DFT results

When the Hf2 N4 Sr1 Zr1 (001) surface (#10) is calculated with r2SCAN meta-GGA, the work function Φ is 3.27 eV.
When the Au2 Mg1 Pb4 Pt4 Sn1 Zr4 (310) surface (#82) is calculated with r2SCAN+rVV10, the work function Φ is 4.38 eV.
We ran r2SCAN meta-GGA on the Ag1 Pt8 (10-10) surface (#162) and found that its work function Φ is 5.17 eV.
We ran r2SCAN meta-GGA on the (11-22) surface of BaNi2P4 (P6222) (no spin) and found that its work function Φ is 3.71 eV.
When the Ca2 H6 Rh1 (331) surface (#225) is calculated with r2SCAN meta-GGA, the work function Φ is 2.29 eV.
We ran r2SCAN meta-GGA on the Lu2 Mn1 Mo2 O12 (100) surface (#60) and found that its work function Φ is 6.96 eV.
When the C3 Hf2 W1 (10-1) surface (#12) is calculated with r2SCAN meta-GGA, the work function Φ is 3.40 eV.
We ran r2SCAN meta-GGA on the C2 Hf1 Zr2 (11-1) surface (#15) and found that its work function Φ is 3.37 eV.
Measurements on Ni2Si (Pnma) find a work function of 4.79 eV (polycrystal). We ran r2SCAN meta-GGA on the (11-24) surface of theta-Ni2Si (P63/mmc) (no spin) and found that its work function Φ is 4.93 eV.
We ran r2SCAN meta-GGA on the Cu4 Sc1 Se4 (01-12) surface (#164) and found that its work function Φ is 4.95 eV.
We ran r2SCAN meta-GGA on the In4 Pt2 Zr5 (201) surface (#58) and found that its work function Φ is 4.10 eV.
When the Au2 N3 Ti4 (0001) surface (#164) is calculated with r2SCAN meta-GGA, the work function Φ is 4.26 eV.
When the Ge1 Mo1 Sb1 (111) surface (#129) is calculated with DFT (PBEsol), the work function Φ is 4.51 eV.
We ran r2SCAN meta-GGA on the (111) surface of Cr23C6-type Fe23B6 (Fm-3m) and found that its work function Φ is 4.08 eV.
We ran r2SCAN meta-GGA on the Hf2 N4 Zr3 (10-14) surface (#164) and found that its work function Φ is 2.55 eV.
We ran r2SCAN meta-GGA on the Ni2 Rh1 Sb3 Y3 (110) surface (#44) (spin-unpolarized) and found that its work function Φ is 3.73 eV.
We ran r2SCAN+rVV10 on the thorium monosilicide (100) surface (#225) and found that its work function Φ is 4.03 eV.
We ran r2SCAN meta-GGA on the C6 Lu1 Ta5 (131) surface (#12) and found that its work function Φ is 3.27 eV.
We ran r2SCAN meta-GGA on the (201) surface of HfZr2Si (P42/n) and found that its work function Φ is 3.50 eV.
In the lab, Ta (Im-3m) shows a work function of 4.2 eV (average value). We ran r2SCAN+rVV10 on the bcc tantalum (310) surface and found that its work function Φ is 3.95 eV.
We ran r2SCAN+rVV10 on the Nb1 S1 Se1 (100) surface (#62) and found that its work function Φ is 5.82 eV.
We ran r2SCAN meta-GGA on the (102) surface of ScAg3Hg2 (P4/mmm) and found that its work function Φ is 4.11 eV.
We ran r2SCAN meta-GGA on the B3 Re4 V1 (102) surface (#140) and found that its work function Φ is 4.82 eV.
We ran r2SCAN meta-GGA on the (111) surface of LiScPt2 (Fm-3m) and found that its work function Φ is 3.70 eV.
We ran r2SCAN meta-GGA on the (10-10) surface of Zr2SiAs (P63/mmc) and found that its work function Φ is 4.09 eV.
When the Hg1 Nb7 S16 (001) surface (#13) is calculated with r2SCAN+rVV10, the work function Φ is 6.03 eV.
When the FeB-type lanthanum monosilicide (210) surface (#62) is calculated with r2SCAN+rVV10, the work function Φ is 3.16 eV.
We ran r2SCAN meta-GGA on the Ru2 Si2 Y1 (001) surface (#139) and found that its work function Φ is 2.39 eV.
When the Be2 Cu2 Ni1 (210) surface (#127) (spin-unpolarized) is calculated with r2SCAN meta-GGA, the work function Φ is 4.74 eV.
When the Au2 Cu6 Pt4 Y1 (011) surface (#71) is calculated with r2SCAN meta-GGA, the work function Φ is 4.80 eV.
We ran r2SCAN meta-GGA on the O9 Ru2 Sr3 (10-14) surface (#166) and found that its work function Φ is 5.33 eV.
We ran r2SCAN meta-GGA on the Hg2 Mg5 Rh4 (001) surface (#123) (alternate slab termination) and found that its work function Φ is 4.40 eV.